formula, space group, case, functional, electronic density of states near the Fermi level (within about 0.4 eV) [states/eV per atom]
N6 Ti5 Zr1, "C2/m, monoclinic", "+1.5% uniaxial deformation along [100], cell otherwise fixed", MS2, 0.408
half-Heusler LiAuSb, -, -, LDA, 0.392